Relaxed structures from a DFT study of the reaction MoO2(acac)2* → MoO2(CH3C(O)CHC(CH2)O)(acac)* + H* on Mo(321) precovered with 5.4 CO per nm²

They can include metastable forms and reference structures, such as a clean host or a free molecule. Learned potentials proposed many of the starting structures, and made any amorphous part.

A slab (C9Mo99O9), relaxed in rev-vdW-DF2 with the first 45 atoms held:
117
Lattice="13.6343 0 0 -5.9991 12.2436 0 0 0 27.5" pbc="T T F"
Mo 0 0 6
Mo 2.363 1.36 6
Mo 4.727 2.721 6
Mo 7.09 4.081 6
Mo 9.453 5.442 6
Mo -1.818 6.802 6
Mo 0.545 8.162 6
Mo 2.909 9.523 6
Mo 5.272 10.883 6
Mo 9.271 0.291 6.841
Mo 11.635 1.652 6.841
Mo 0.364 3.012 6.841
Mo 2.727 4.373 6.841
Mo 5.09 5.733 6.841
Mo 7.453 7.093 6.841
Mo -3.818 8.454 6.841
Mo -1.454 9.814 6.841
Mo 0.909 11.175 6.841
Mo 4.908 0.583 7.683
Mo 7.272 1.943 7.683
Mo 9.635 3.304 7.683
Mo -1.636 4.664 7.683
Mo 0.727 6.025 7.683
Mo 3.09 7.385 7.683
Mo 5.454 8.745 7.683
Mo 7.817 10.106 7.683
Mo -3.454 11.466 7.683
Mo 0.545 0.875 8.525
Mo 2.909 2.235 8.525
Mo 5.272 3.595 8.525
Mo 7.635 4.956 8.525
Mo 9.998 6.316 8.525
Mo -1.272 7.677 8.525
Mo 1.091 9.037 8.525
Mo 3.454 10.397 8.525
Mo 5.817 11.758 8.525
Mo 9.817 1.166 9.366
Mo 12.18 2.526 9.366
Mo 0.909 3.887 9.366
Mo 3.272 5.247 9.366
Mo 5.636 6.608 9.366
Mo 7.999 7.968 9.366
Mo -3.272 9.328 9.366
Mo -0.909 10.689 9.366
Mo 1.454 12.049 9.366
Mo 3.083 0.113 10.2
Mo 5.431 1.472 10.213
Mo 7.825 2.819 10.189
Mo 10.195 4.187 10.181
Mo -1.091 5.516 10.163
Mo 1.301 6.915 10.195
Mo 3.65 8.269 10.221
Mo 6.01 9.628 10.219
Mo -5.259 10.989 10.217
Mo 12.375 0.401 11.031
Mo 3.475 3.128 11.046
Mo -0.697 8.611 10.98
Mo 1.11 1.792 11.117
Mo 5.829 4.514 11.091
Mo 8.206 5.862 11.065
Mo -3.068 7.236 11.065
Mo 1.648 9.958 11.107
Mo 4.026 11.287 11.058
Mo 7.977 0.677 11.924
Mo 10.358 2.03 11.891
Mo 1.5 4.787 11.905
Mo 3.859 6.152 11.92
Mo 6.229 7.519 11.908
Mo 8.585 8.867 11.926
Mo -2.681 10.239 11.913
Mo -0.376 11.64 11.881
Mo -0.913 3.459 11.954
Mo -0.497 6.481 12.6
Mo 6.065 2.37 12.707
Mo 8.444 3.724 12.671
Mo 10.732 5.059 12.734
Mo -4.696 11.846 12.748
Mo 3.608 1.015 12.797
Mo 1.886 7.789 12.782
Mo 4.218 9.162 12.777
Mo 6.545 10.485 12.766
Mo 12.855 1.086 13.433
Mo 1.43 2.833 13.516
Mo -2.524 8.1 13.525
Mo 2.204 10.824 13.482
Mo 4.518 12.124 13.48
Mo 6.41 5.264 13.567
Mo 3.954 3.863 13.718
Mo 8.785 6.7 13.738
Mo -0.084 9.395 13.684
Mo -4.562 9.7 14.231
Mo -2.242 10.975 14.235
Mo 10.881 2.861 14.282
Mo 4.444 6.972 14.263
Mo 6.656 8.289 14.258
Mo 8.495 1.66 14.393
Mo 1.832 5.785 14.406
Mo 5.926 0.169 14.46
C 4.615 2.005 14.473
C -0.482 2.882 14.508
C 7.154 3.491 14.459
C 0.116 7.436 14.455
Mo -0.644 5.048 14.642
C 10.57 6.135 14.658
C 3.742 5.002 15.277
C 0.464 10.428 15.293
C 7.871 6.439 15.52
O 4.971 1.535 15.639
O 7.387 3 15.619
O -1.221 3.219 15.635
O 0.343 6.751 15.595
C 9.739 0.758 15.706
O -2.3 5.986 15.667
O 3.389 5.998 16.011
O 0.672 11.146 16.271
O 10.422 0.248 16.52
O 7.51 6.226 16.617
